Simulation summary

cyclo[CCHCHCHCH] adsorbed on Si-terminated CoSi2(111) precovered with 16.1 Si per nm², slab cell with a surface area of 1.12 nm² | RPBE//rev-vdW-DF2 (remark: the same calculation in rev-vdW-DF2 missed its lab check on clean surfaces) | formation energy (against CH4(g) and H2(g)) 7.13 eV | change in adsorption energy from the clean surface (positive if weaker) 0.06 eV
SiF* on Rh(111) | optB88-vdW//rev-vdW-DF2 (remark: the same calculation in rev-vdW-DF2 missed its lab check) | formation energy (against HF(g), SiH4(g) and H2(g)) -3.08 eV
Mo(CH2CHCH2)(CO)* on Mo(321) | rev-vdW-DF2 (remark: this method missed its lab check) | formation energy (against Mo(s), CH4(g), H2O(g) and H2(g)) 1.74 eV
CH3CH2CH2CH adsorbed on Ir(111) | r²SCAN+rVV10//rev-vdW-DF2 (remark: the same calculation in rev-vdW-DF2 missed its lab check) | formation energy (against CH4(g) and H2(g)) 2.27 eV
[Ru(cyclo-CCHCHCHCH)(C2H5)(CO)2] adsorbed on the (10-15) surface of ruthenium | rev-vdW-DF2 (remark: this method missed its lab check) | formation energy (against Ru(s), CH4(g), H2O(g) and H2(g)) 6.79 eV
SiN(C(CH3)(NCH3))(CH3) adsorbed on Co/Si-terminated CoSi(100) | rev-vdW-DF2 (remark: this method missed its lab check) | formation energy (against CH4(g), NH3(g), SiH4(g) and H2(g)) 2.58 eV
near-interface In_Al in an a-Al2O3/a-InGaZnO4 stack, 0.2 Å into the amorphous InGaZnO4 from interface 1, at a site bonded to 5 O, Fermi level at the VBM of amorphous InGaZnO4, against tetragonal In and fcc Al | HISS (remark: one site in one model; a hybrid's energy for a metal is a doubtful reference; not checked against measurements) | formation energy (charge +2) 1.28 eV | formation energy (charge +1) 3.65 eV | formation energy (charge 0) 4.97 eV
interstitial N2 molecule in amorphous In-Ga-Zn oxide (In:Ga:Zn = 3:1:2), at a site beside a void where it rests at charge 0 as an N2 molecule, with N bonded to Zn at 2.18 Å, and N bonded to Zn at 2.28 Å, Fermi level at the conduction band minimum, against N2 gas | DD-PBE0 (remark: a learned potential made the glass; not checked against measurements; without dispersion; one site in one model) | formation energy (charge 0) 1.46 eV